DFT results

r2SCAN+rVV10 run on aluminum monoselenide (AlSe) (space group #187) finished: mean force-constant self-term for Al = 154 N/m, mean force-constant self-term for Se = 134 N/m
r2SCAN run on FeCoP (space group Pnma) finished: mean force-constant self-term for Fe = 144 N/m, mean force-constant self-term for Co = 266 N/m, mean force-constant self-term for P = 254 N/m
r2SCAN+rVV10 run on C12H24INaO6 (space group #148) finished: mean force-constant self-term for Na = 69 N/m, mean force-constant self-term for H = 227 N/m, mean force-constant self-term for C = 818 N/m, mean force-constant self-term for O = 446 N/m, mean force-constant self-term for I = 13 N/m
r2SCAN+rVV10 run on BaSeS2 (space group P-421m) finished: mean force-constant self-term for Ba = 64 N/m, mean force-constant self-term for Se = 146 N/m, mean force-constant self-term for S = 104 N/m
r2SCAN run on Cu2HgSiTeS3 (space group #8) finished: mean force-constant self-term for Cu = 55 N/m, mean force-constant self-term for Hg = 65 N/m, mean force-constant self-term for Si = 243 N/m, mean force-constant self-term for Te = 150 N/m, mean force-constant self-term for S = 145 N/m
r2SCAN run on niobium(III) oxide (Nb2O3) (space group #148) finished: mean force-constant self-term for Nb = 403 N/m, mean force-constant self-term for O = 197 N/m
r2SCAN+rVV10 run on Cs2PtO2 (space group #139) finished: mean force-constant self-term for Cs = 36 N/m, mean force-constant self-term for Pt = 351 N/m, mean force-constant self-term for O = 188 N/m
r2SCAN run on hafnium germanate (HfGeO4) (space group #141) finished: mean force-constant self-term for Hf = 350 N/m, mean force-constant self-term for Ge = 613 N/m, mean force-constant self-term for O = 281 N/m
r2SCAN+U run on BaNi2(PO4)2 (space group R-3) finished: mean force-constant self-term for Ba = 72 N/m, mean force-constant self-term for Ni = 211 N/m, mean force-constant self-term for P = 979 N/m, mean force-constant self-term for O = 329 N/m
r2SCAN+rVV10 run on Ba2MnSe3 (space group #62) finished: mean force-constant self-term for Ba = 69 N/m, mean force-constant self-term for Mn = 99 N/m, mean force-constant self-term for Se = 81 N/m
r2SCAN+rVV10 run on K2PdBrCl3 (space group Amm2) finished: mean force-constant self-term for K = 32 N/m, mean force-constant self-term for Pd = 216 N/m, mean force-constant self-term for Br = 74 N/m, mean force-constant self-term for Cl = 78 N/m
r2SCAN+rVV10 run on K3TaS4 (space group #62) finished: mean force-constant self-term for K = 29 N/m, mean force-constant self-term for Ta = 465 N/m, mean force-constant self-term for S = 130 N/m
r2SCAN run on BaSbO2Cl (space group #63) finished: mean force-constant self-term for Ba = 91 N/m, mean force-constant self-term for Sb = 302 N/m, mean force-constant self-term for O = 165 N/m, mean force-constant self-term for Cl = 38 N/m
r2SCAN+rVV10 run on InSiTe (space group #166) finished: mean force-constant self-term for In = 133 N/m, mean force-constant self-term for Si = 159 N/m, mean force-constant self-term for Te = 111 N/m
r2SCAN+U run on Ca2TaMoO6 (space group #14) finished: mean force-constant self-term for Ca = 119 N/m, mean force-constant self-term for Ta = 499 N/m, mean force-constant self-term for Mo = 376 N/m, mean force-constant self-term for O = 202 N/m
r2SCAN+U run on BiFeSbO6 (space group #149) finished: mean force-constant self-term for Bi = 171 N/m, mean force-constant self-term for Fe = 256 N/m, mean force-constant self-term for Sb = 507 N/m, mean force-constant self-term for O = 172 N/m